In32P31N in P-43m by r²SCAN+rVV10 -> compression modulus 72 GPa